Computed values

Calculations on ordered Mg0.8Zn0.2Te (R3m) with LDA yield a V/N of 32 Å^3/atom.
Calculations on ordered Cd0.8Mg0.2Te (I-4m2) with GGA-PBEsol yield a hole effective mass (harmonic mean over directions) of 0.199 m_e, a Hill shear modulus of 13.55 GPa, a VRH-averaged elastic modulus E of 36.55 GPa, an elastic stiffness c11 of 62.44 GPa and an elastic stiffness c12 of 24.00 GPa.
With r²SCAN, we obtain for SnInSc4C2 (P-6m2) an enthalpy of formation of -0.8 eV atom⁻¹.
Calculations on Cd4Pb2Se5Te (P3m1) (at 0.5 GPa) with GGA-PBEsol (remark: without LO-TO splitting) yield a maximum zone-center phonon frequency (no LO-TO splitting) of 191 cm^-1.
With GGA-PBEsol, we obtain for Cu3Mg2Si (R-3m) a K_0 of 111 GPa.
As measured, unstrained TaC (cubic (A1), Fm-3m) has a resistivity of 25 μΩ cm. With r²SCAN, we obtain for rocksalt TaC (ε_biax = +1.6% in the (110) plane, all other strains zero) (remark: doubtful) an intrinsic resistivity at 300 K of 26 μΩ-cm.
Calculations on Nb8AlGaGe2 (P422) with HSE06 yield a calculated band gap of 0.0 eV.
Calculations on La6Cu2SiGeSe14 (P3) with GGA-PBEsol yield a v_L (polycrystal) of 3.996 km/s, a S-wave velocity of the polycrystalline material of 2.211 km/s and a Debye temperature from elastic wave velocities of 251.8 K.